DFT results

[r2SCAN+rVV10] NH adsorbate on dimerized Si0.5Ge0.5(100), 2×1 reconstruction, every dimer atom carrying exactly one H, adsorbed without dissociation, 0.82/nm² (remark: not checked against measurements; one random arrangement of the alloy; at best metastable, as a reacted form is lower in r2SCAN+rVV10; a bond of the surface opens): energy of adsorption, negative when adsorption is favorable = -2.72 eV
[rev-vdW-DF2] IrF adsorbed on Ir(211) with an N precoverage of 3.7 nm⁻², simulation cell of 1.09 nm² in the surface plane: Bader charge on the adsorbate (net) = -0.15 e, ΔΦ_ads = 0.24 eV, wavenumber of the stiffest harmonic adsorbate mode = 596 cm⁻¹
[transition-state theory with Eckart tunneling on r2SCAN-D4//ωB97X-D3(BJ)] silyl-transfer reaction AlF3 + SiH2Cl2 → Al(SiHCl2)F2 + HF in the gas phase (remark: not checked against measurements): log₁₀[k∞(100 °C)/(cm³ molec⁻¹ s⁻¹)] = -35.5, log₁₀[k∞(200 °C)/(cm³ molec⁻¹ s⁻¹)] = -30.8, log₁₀[k∞(300 °C)/(cm³ molec⁻¹ s⁻¹)] = -27.8, log₁₀[k∞(400 °C)/(cm³ molec⁻¹ s⁻¹)] = -25.6
[rev-vdW-DF2//r2SCAN+rVV10] amorphous Al2O3 with 7.2 OH per nm², reaction O-H* + SiMe2(tBu)(NMe2) → O-SiMe2(tBu)* + HNMe2 (SiMe2(tBu)(NMe2) = (tert-butyl)(dimethylamino)dimethylsilane), 1.11 nm² cell (remark: not checked against measurements; one patch of a glass that a learned potential made; the slab has a lower form): ΔE, separated reactants → adsorbed products = -1.30 eV, overall reaction energy, separated reactants to separated products = -0.92 eV, ΔE_des (gaseous product) = 0.38 eV
[hybrid DFT (HSE06)] interstitial N in a stack of monoclinic HfO2(010) between Mo(110) electrodes with 5.6 more O per nm², 1.2 Å from the electrode's outer plane at interface 1, 9.4×10¹³ per cm² (remark: one site in one model; includes another atom's leaving its site): defect-to-electrode electron transfer (Bader charge analysis) = -1.33, Q_Bader(N) = -1.50 e
[ωB97M-V//ωB97X-D3(BJ)] gas-phase dissociation Sn(SiMe3)Cl3⁻ → Sn(SiMe3)Cl2 + Cl⁻ (remark: not checked against measurements): fragmentation energy at 0 K = 1.72 eV
[DFT (r2SCAN)] added Sr atom in a-SiN:H (H content 20 at.%), charge state 0, averaged over the lowest-energy site in each cell (remark: the glass is a bond-switching model; the guest binds to a flaw of the glass in some cells): Bader charge of Sr = 1.60 e, net spin magnetization = 0 μB
[r2SCAN-D4/SMD//B3LYP-D4] Si–Si bond rupture in aqueous medium with HF as the etching species (silicon represented by the cluster SiH2(SiH3)–SiH3), no further explicit waters, etchant at 1 mol/L, direct path with no adduct (remark: this method missed its lab check): ΔG(separated reactants → reactant complex) at 25 °C = 18.8 kJ mol⁻¹, Gibbs energy of the transition state relative to the separated reactants (Si-F forms, Si-Si breaks and H transfer, 25 °C) = 174.6 kJ/mol, relative Gibbs energy of the post-reaction complex (25 °C, separated reactants as zero) = -72.1 kJ mol⁻¹
[transition-state theory with Eckart tunneling on ωB97M-V//ωB97X-D3(BJ)] gas-phase ligand-exchange pathway from SiCl(CH3)3 + SiH3N(CH3)2 to Si(CH3)3(N(CH3)2) + SiH3Cl (remark: not checked against measurements): log₁₀[k∞(100 °C)/(cm³ molec⁻¹ s⁻¹)] = -32.6, log₁₀[k∞(200 °C)/(cm³ molec⁻¹ s⁻¹)] = -29.2, log₁₀[k∞(300 °C)/(cm³ molec⁻¹ s⁻¹)] = -27.0, log₁₀[k∞(400 °C)/(cm³ molec⁻¹ s⁻¹)] = -25.4
[DFT (r2SCAN)] vacancy-compensated Ba-doped Pca2₁ ZrO2, Ba on 3.12% of cation sites and vacancies on 1.56% of O sites, (111) film under +3% biaxial strain, one quasirandom Zr31BaO63 supercell, lowest of the unconstrained polarization-reversal paths found, 32 f.u. reversed (remark: not checked against measurements): ferroelectric switching energy barrier = 14.3 meV per formula unit
[transition-state theory on rev-vdW-DF2//r2SCAN+rVV10] β-Si3N4 (0001) surface with NH2 and NH densities of 6.0 and 6.0 nm⁻², respectively, reaction N-Hf(NMe2)3* + N2H4 → N-Hf(NMe2)2(NHNH2)* + HNMe2 (co-reactant's ligand exchange; following N-H* + Hf(NMe2)4 → N-Hf(NMe2)3* + HNMe2; the grafted Hf is bonded to one NH and one NH2 of the surface), 1.50 nm² slab cell (remark: r2SCAN+rVV10 missed its lab check on barriers; a higher saddle may lie on the way): log10(k/s⁻¹) from the adsorbed state at 100 °C = -0.6, log10(k/s⁻¹) from the adsorbed state at 200 °C = 2.3, log10(k/s⁻¹) from the adsorbed state at 300 °C = 4.2, log10(k/s⁻¹) from the adsorbed state at 400 °C = 5.5
[PBEsol ΔSCF on r2SCAN+rVV10 geometries] α-cristobalite SiO2(101) with 4.9 single silanols per nm², O atom (in C4H9AlO; bonded to C and Al; accepting an H bond from O) of the adsorbed product of the step O-AlMe(OiPr)* + H → O-AlMe(OCMe2)* + H2 (earlier: AlMe2(OiPr) monomer binds at O-H and loses Me as CH4), coverage 0.61 per nm² (remark: its lab check passed, but had no case like this; the product may have lower forms): EB(O 1s) (adsorbate-free surface E_vac = 0, calibrated to one experimental line) = 537.19 eV, EB(O 1s) − EB(substrate O 1s) = -0.75 eV